First-principles data

Compound  Symmetry  Case  measured  Method  Remark  Electron affinity [eV]
(010) ordered Ge₀.₅Si₀.₅O₂ surface  Cmmm  film thickness 9.2 Å  -  optB88-vdW  -  5.83
(112̄0) wurtzite AlSb surface  -  film thickness 8.7 Å  AlSb (cubic, F-43m): electron affinity 3.6 eV  PBEsol+D3(BJ)  -  3.89
CdI2-type HfSe₂  -  two-dimensional crystal, 3 ML  -  PBE  -  5.03
(010) fergusonite NbYO₄ surface  -  film thickness 10.9 Å  -  HSE06@PBE  -  2.87
(100) SrCl₂ surface  Pnnm  film thickness 13.2 Å  -  r2SCAN+D3(BJ)-ATM  -  2.01
(101̄0) 4H-SiC surface  P6₃mc  8.0 Å layer with hydrogen surface passivation  -  BLYP  -  1.84
SiSn  Pmm2  (100) surface, 10.5 Å film, hydrogen-capped  -  PBEsol  -  3.57
ilmenite-type LiNbO3  R-3  (0001) surface, 9.5 Å film  LiNbO3 (R3c): electron affinity 1.5 eV  HSE06@PBE  -  1.95
(0001) alpha-quartz GeO₂ surface  -  film thickness 15.2 Å  -  HSE06@PBE  -  4.39
MgCdSSe  P3m1  (11-20) surface, 8.4 Å film  -  HSE06@PBE  -  3.72
(101) Bi₂O₂Se surface  I4/mmm  film thickness 11.1 Å  -  HSE06@PBE  -  2.97
Janus PtSSe  P3m1  two-dimensional crystal, 1 ML  -  PBE  doubtful  4.58
(0001) corundum-type In₂O₃ surface  R3̄c  film thickness 7.3 Å  In2O3 (Ia-3): electron affinity 4.45 eV  PBEsol+D3(BJ)  -  5.15
(110) ordered In₀.₅Ga₀.₅N surface  I4̄2d  film thickness 5.1 Å  -  RPBE  -  4.16
Sb₂SSeTe  R3m  two-dimensional crystal, 3 ML  -  PBE+D3(BJ)  doubtful  5.39
MgFeClI3  -  sheet  -  r2SCAN  doubtful  4.98
(112̄0) ordered Sc₀.₅Al₀.₅N surface  P3m1  film thickness 5.0 Å  -  PBEsol  -  2.61
(112̄0) Ga₂CO surface  P3m1  film thickness 6.6 Å  -  WC  -  5.19
WMoS3Se  Cm  sheet, 1 layer  -  PBE  doubtful  4.16
Sr2MgWO6  I4/m  (100) surface, 11.3 Å film  -  PBE  -  3.25
(001) wolframite-type WMgO₄ surface  -  film thickness 7.4 Å  -  PBEsol  -  4.12
(112̄0) ordered In₀.₅Al₀.₅P surface  P3m1  film thickness 4.0 Å  -  PBE  -  3.68
(112̄0) hexagonal CdTe surface  -  film thickness 13.8 Å  CdTe (zinc blende, F-43m): electron affinity 4.3 eV  optB88-vdW  -  4.22
In4AlP3Sb2  Cm  (010) surface, 6.4 Å film  -  revPBE+D3(BJ)  -  4.43